DFT results

crystal  space group  case  method  volume [Å³/atom]
Pb3HfNb2O9  Cmmm  -2% biaxial strain in the (001) plane  MACE-MPA-0 (machine-learned potential)  13.8
Mg<sub>3</sub>NAs  Pnma, no. 62  -  PBEsol  14.9
InGa<sub>3</sub>O<sub>6</sub>  Cm, no. 8  under an applied pressure of 1.5 GPa  LDA  10.7
Ba<sub>2</sub>SrCr<sub>2</sub>O<sub>7</sub>  I4/mmm, no. 139  -  PBE+U  13.8